Computed values

[DFT (LDA)] BeZnS2, (11-20) thin film, approx. thickness: 7 Å, orientation: {110} (parent cubic basis), substitution: O for outermost S: electron affinity = 3.75 eV
[hybrid DFT (HSE06)] Mn2Ni4Zn3 (space group C2/m), (001) surface, 7.4 Å film: near-Fermi-level density of states (DOS, window half-width ≈ 0.2 eV) = 0.361 states/eV per atom, spin polarization near E_F = -16.51 %, maximum site-projected spin moment = 4.044 μ_B
[r²SCAN+rVV10] FeAl6 (space group Cmcm), Zr_Al (site 2 of 3), 1/24 substitution: substitution energy = -0.32 eV
[EAM (force field)] Pt4Pd3 (space group Immm): atomic volume = 14.8 Å^3/atom
[DFT (r2SCAN)] VPd5As (space group P4/mmm), Sb_As, 1/4 substitution: substitution energy = 0.38 eV
[DFT-PBEsol] MgLaAgIn(110) surface (space group F-43m), 5.1 Å slab: surface energy = 0.89 J m-2
[DFT (r2SCAN)] Ca2CdO3(001) surface (space group Immm), 20.0 Å slab: surface energy = 1.63 J m-2
[AM05] Hf3Co2Ni2Si5 (space group Pmm2), neutral H interstitial, 24-atom cell: near-Fermi-level density of states (DOS, window half-width ≈ 0.4 eV) = 0.485 states/eV per atom